Simulation summary

a Σ13(510) grain boundary in Mo with S for its tight atom
functional: LDA (SIESTA, on a learned potential's structure, single-ζ)
specific GB resistivity γ: 0.9338 fΩ m²

a Σ3 twist (110) grain boundary in Mo with its tight atom taken out
functional: LDA (SIESTA, unrelaxed, basis: double-ζ polarised, transmission mesh ang: 130)
specific GB resistivity γ: 1.085 fΩ m²

C-doped Mo Σ19(116) grain boundary (interstitial site 1)
functional: LDA (CP2K, on a learned potential's structure)
specific GB resistivity γ: 0.8739 fΩ m²

a Σ5(310) grain boundary in Cu, second form
functional: LDA (CP2K, unrelaxed, minimal basis)
specific GB resistivity γ: 0.2155 fΩ m²